First-principles data

rev-vdW-DF2 gives BF3_ads on rhodium (211) a largest F-B bond length inside the adsorbate of 1.33 Å.